With optB88-vdW, we obtain for Zr2In (C2/m) a density of states within about 0.2 eV of the Fermi level of 0.701 states/eV per atom.

With DFT-PBEsol, we obtain for Si substituting for P in Na2PSe3 (Cmce) (1 in 4) a substitution energy of 0.20 eV.

With vdW-DF-C09, we obtain for the (10-10) surface of AuZn5 (P-62m) (12.4 Å film) a density of states within about 0.2 eV of the Fermi level of 0.222 states/eV per atom.

With EAM (force field), we obtain for Co5NiCu (R3m) a lowest optical phonon at the zone centre (negative if imaginary) of 54.79 cm⁻¹.

Calculations on the (0 0 1) PtSbTe surface (P213) (9.8 Å thick film) with rMS-RPBEl yield a density of states within about 0.2 eV of the Fermi level of 0.385 states/eV per atom.

Calculations on the (11-20) surface of SrPd2In (R-3m) (11.5 Å film) with DFT-r2SCAN yield a density of states within about 0.2 eV of the Fermi level of 0.529 states/eV per atom.

Calculations on Pt3In2 (P63/mmc) with HISS (remark: doubtful) yield a density of states within about 0.4 eV of the Fermi level of 0.145 states/eV per atom.

Calculations on the (11-20) CsTlTe surface (P3m1) (7.5 Å thick film) with DFT-PBEsol yield an ionization potential of 3.30 eV.

Calculations on a substitutional aluminum impurity at the zinc site (site 1 of 2) in MgBeZn2Te4 (P3m1) (1 in every 8 substituted) with DFT-r2SCAN yield a lattice constant a of 4.307 Å, a lattice constant c of 14.22 Å, a mean distance from the doped site to its 4 nearest neighbours of 2.664 Å and a change in volume per atom of 0.711 %.

Calculations on the (0 0 1) Ga4SiO8 surface (C2/m) (7.5 Å thick film) with BEEF-vdW (remark: doubtful: it includes the strain energy of another functional's geometry) yield a surface energy of 1.14 J/m2.

With DFT-PBEsol, we obtain for Nb2Mo3 (R-3m) a bulk modulus of 240 GPa.

Calculations on the (100) surface of LaPtPdGa2 (P4/nmm) (4.3 Å film) with mBEEF (remark: doubtful) yield a density of states within about 0.2 eV of the Fermi level of 0.583 states/eV per atom.

With SCAN, we obtain for the neutral cadmium vacancy (site 3 of 5) in Cd5Zn2S7 (Cm) (supercell of 28 atoms) a calculated widest gap near the Fermi level of 1.814 eV and a calculated gap between filled and empty levels of 0.000 eV.

With DFT-PBEsol, we obtain for gallium vanadate (GaVO4) (P2/c) (remark: doubtful) a hole mass (harmonic mean over directions) of 1.026 m_e.

Calculations on the (110) surface of Al2SbBi (I-42d) (13.3 Å film) with DFT-PBEsol yield an ionization potential of 4.57 eV.

In experiments on undoped MgSiO3 (enstatite, Pbca), the band gap is 8.8 eV (300 K, normal-incidence specular reflectance). With DFT-HSE06, we obtain for a substitutional yttrium impurity at the magnesium site in akimotoite (magnesium metasilicate) (R-3) (1 in every 8 substituted) a calculated widest gap near the Fermi level of 7.389 eV, a calculated gap between filled and empty levels of 0.064 eV, a net spin moment of the cell of 1 μB and a largest spin moment on one atom of 0.690 μB.

With r²SCAN+D3(BJ), we obtain for In2Ga2Se5Te (Cm) a calculated band gap of 0.57 eV.

Calculations on Zr substituting for W (next to 8 W) in V3W5 (Im-3m) (1 in 20) with DFT-r2SCAN yield a lattice constant a of 6.212 Å, a mean distance from the doped site to its 8 nearest neighbours of 2.733 Å and a change in volume per atom of 0.938 %.

With r²SCAN+D3(BJ), we obtain for the (1 1 0) Y4HfRh5 surface (P4/mmm) (7.0 Å thick film) a work function of 3.70 eV.

With SevenNet-l3i5 (machine-learned potential), we obtain for Cl substituting for O (site 4 of 4) in Ba2ZnSi2O7 (C2/c) (1 in 14) a substitution energy of 3.50 eV.

Calculations on Na3Sn2F6Cl (R-3c) with r²SCAN+rVV10 (remark: doubtful: it includes the strain energy of another functional's geometry) yield a formation energy of -2.61 eV/atom.

With DFT-PBEsol, we obtain for HfIrAl5 (P4/mmm) a density of states within about 0.4 eV of the Fermi level of 0.344 states/eV per atom.

With DFT-HSE06, we obtain for Ba6As4BiSb (P31m) an energy of mixing from Ba3As2Bi and Ba3As2Sb in the P-62m structure of 0.717 meV/atom.

Calculations on a substitutional bismuth impurity at the rhenium site in a sheet of ReOF2 (1 in every 8 substituted) with DFT-r2SCAN (remark: doubtful) yield an electron affinity of 6.81 eV.

Calculations on a substitutional germanium impurity at the gallium site (site 4 of 7) in Ga7AlP2Sb6 (Cm) (1 in every 21 substituted) with DFT-r2SCAN (remark: doubtful: the moment doesn't fit the electron count, so bands are partly filled on this k-mesh) yield a calculated gap between filled and empty levels of 0.000 eV.

With DFT-HSE06, we obtain for neutral antisite manganese on the arsenic sublattice (site 2 of 2) in MnHfAs2O8 (I-4m2) (36-site supercell, all Δμ = 0 relative to the elemental phases) (remark: not the ground state; doubtful: it includes the strain energy of another functional's geometry) a formation energy of 1.09 eV.

With HSE06+D3(BJ), we obtain for HfZr2S3Te3 (P1) (remark: doubtful: it includes the strain energy of another functional's geometry) a formation energy of -1.40 eV/atom.

Calculations on a sheet of Hf2SnSSe5 (Cm) (1-layer slab) with HSE06+D3 yield a mean distance to the nearest neighbour of 2.614 Å, a height between the outermost atoms of 3.160 Å, a lattice constant a of 6.521 Å and a lattice constant b of 11.23 Å.

With DFT-HSE06, we obtain for a (11-20) film of Y4PdCu2Zn (approx. thickness: 7 Å, orientation: {110} (parent cubic basis), substitution: Li for outermost Cu) a density of states within about 0.2 eV of the Fermi level of 0.549 states/eV per atom, a spin polarisation near the Fermi level of 10.49 % and a largest spin moment on one atom of 0.144 μB.

With DFT-r2SCAN, we obtain for Zr12ON3 (P312) a formation energy of -1.16 eV/atom.

Calculations on the (11-20) surface of HfZr2MoC4 (R3m) (4.8 Å film) with MACE-MPA-0 (machine-learned potential) yield a surface energy of 2.95 J/m2.

With DFT (LDA), we obtain for the (100) surface of TaNbSn (I4mm) (8.8 Å film) a work function of 4.19 eV.